Crystal; Symmetry; Method; Result
barium magnesium arsenide (Ba₂Mg₂As₃); C2/m; r²SCAN+rVV10; "elastic constant C44 34.2 GPa; elastic constant C55 33.5 GPa; elastic constant C66 28.4 GPa; elastic constant C15 -5.7 GPa; elastic constant C25 4.2 GPa; elastic constant C35 -1.4 GPa"
Bi₂Te₂Se; P2₁/m; r²SCAN+rVV10; "elastic constant C11 60.3 GPa; elastic constant C12 19.9 GPa; elastic constant C13 27.1 GPa; elastic constant C22 53.5 GPa; elastic constant C23 27.9 GPa; elastic constant C33 58.3 GPa"
ordered NbGa₁.₅Al₁.₅; P4̄m2; DFT-r2SCAN; "elastic constant C11 268 GPa; elastic constant C12 94.6 GPa; elastic constant C13 56.5 GPa; elastic constant C33 280 GPa; elastic constant C44 104 GPa; elastic constant C66 132 GPa"
Ca3Al2Ge4; C2/m; DFT-r2SCAN; elastic constant C46 8.2 GPa
magnesium scandium hafnium nitride (MgSc₃Hf₂N₆); C2/m; DFT-r2SCAN; "elastic constant C11 455 GPa; elastic constant C12 111 GPa; elastic constant C13 116 GPa; elastic constant C22 468 GPa; elastic constant C23 97.3 GPa; elastic constant C33 445 GPa"
CaMgAu; Pnma; DFT-r2SCAN; "elastic constant C44 31.8 GPa; elastic constant C55 20.6 GPa; elastic constant C66 29.4 GPa"
LaRuAsF; P4/nmm; DFT-r2SCAN; "elastic constant C11 211 GPa; elastic constant C12 80.8 GPa; elastic constant C13 92.4 GPa; elastic constant C33 127 GPa; elastic constant C44 62.3 GPa; elastic constant C66 82.6 GPa"
strontium aluminum silicide (Sr₂AlSi); Amm2; DFT-r2SCAN; "elastic constant C44 26.6 GPa; elastic constant C55 27.7 GPa; elastic constant C66 37.6 GPa"